crystal & symmetry & case & functional & remark & result \\
\hline
AlAsO4 & Cmmm & - & DD-RSH-CAM with spin-orbit coupling & - & calculated bandgap 5.25 eV \\
Zn2BPN4 & Pc & (0 1 0) face & DFT-r2SCAN & - & surface energy 0.92 J/m2 \\
La7PmBi7O29(IO3) & P1 & - & DFT-HSE06 & 4f levels left out & calculated bandgap 2.18 eV \\
Ba2YCu4O8 & Cmmm & (0 2 1) face & DFT-r2SCAN & - & surface energy 0.93 J/m2 \\
YZr11N16 & Pm & - & DFT-r2SCAN & - & modulus of elasticity in shear 89 GPa; modulus of elasticity in tension 232 GPa \\
CsRb4Tl3Sn8O12 & R3 & - & DFT-r2SCAN & - & magnetic moment per atom 0.00 μB/atom \\
CuTc2O8 & P-1 & - & r2SCAN+U+rVV10 & - & formation energy from the elements -1.38 eV per atom \\
Tl2SbF7 & P-1 & - & a learned potential, on a structure that the potential relaxed and DFT didn't & - & V_MLIP (MLIP-relaxed geometry, not DFT-relaxed) 17.86 Å^3/atom; energy of formation ΔEf from a machine-learned interatomic potential at the geometry optimized with that potential rather than DFT -2.252 eV per atom; energy relative to competing phases from a machine-learning potential, on a geometry optimized with the potential but not with DFT 1 meV atom⁻¹ \\
ordered Ta0.5Nb0.5 & P4_2/mmc & (1 0 1) face & DFT-r2SCAN & - & surface energy 2.40 J/m2 \\
GaCr2O5 & Cmcm & - & r2SCAN+rVV10 & - & compression modulus 208 GPa \\
CsSeS & P-1 & - & r2SCAN+rVV10 & - & Debye-averaged speed of sound 1.22 km s⁻¹; longitudinal sound velocity along the fastest direction 2.71 km s⁻¹; speed of the slowest acoustic mode in its slowest direction 0.72 km s⁻¹; polycrystalline acoustic impedance 8.9 MRayl; minimum lattice thermal conductivity at 300 K (Cahill model) 0.23 W/(m K) \\
spinel Hf3N4 & - & (1 0 0) face & DFT-r2SCAN & - & VBM depth below vacuum 4.69 eV \\